DFT results

With rev-vdW-DF2, we obtain for the band of the torsion of OH bonded to Si (mixed with the bend of OH bonded to Si and Ta; torsion of OH bonded to Ta; the lower in wavenumber of 2 such; 2 modes per cell) at the reacting site before the step Ta-O-H* + HfCl4 → Ta-O-HfCl3* + HCl (earlier: TaCl5 binds at O-H and loses Cl as HCl, then H2O replaces the grafted group's Cl with OH, releasing HCl (four times)) on alpha-cristobalite SiO2 (101) surface carrying 4.9 × 10¹⁴ single silanols/cm² (in-plane cell area of 1.6 nm²) (remark: not checked against measurements; less sure, as it couples to atoms that were held) an IR intensity per cell from the dynamic dipole normal to the surface of 9.4 km/mol.